DFT results

1. amorphous Si3N4 film surface with NH2 and NH site densities of 4.3 and 4.3 nm⁻², respectively, reaction [C11H19O2]* + Ru(tmm)(CO)3 → [C11H19O2]Ru(tmm)(CO)2* + CO (Ru(tmm)(CO)3 = tricarbonyl(trimethylenemethane)ruthenium) at a full inhibitor layer of 2,2,6,6-tetramethyl-3,5-heptanedione (enol) (bound by Hthd + NH2* → C11H19O2* + NH3; 1.7 per nm²), 1.16 nm² supercell: rev-vdW-DF2//r2SCAN+rVV10 (remark: not checked against measurements; its edge-sharing tetrahedra may be unusually reactive; one patch of a glass that a learned potential made; the slab has a lower form) reaction energy from the separated reactants to the adsorbed products 1.68 eV, ΔEr for non-interacting reactants going to non-interacting products 1.68 eV